Simulation summary

CoRhSi (Cmcm) by DFT (r2SCAN) → main component V$_{zz}$ of the EFG tensor at Co 1.81 ×10²¹ V/m², η of the EFG at Co 0.05, Co NQCC (absolute value) 18.3 MHz, max. NQR freq. (Co) 3.93 MHz, main component V$_{zz}$ of the EFG tensor at Rh -4.49 ×10²¹ V/m², η of the EFG at Rh 0.94
Ca2Pd4GeSi (P-3m1) by DFT (r2SCAN) → average Bader charge of Ca 1.43 e, average Bader charge of Pd -0.76 e, average Bader charge of Ge 0.01 e, average Bader charge of Si 0.17 e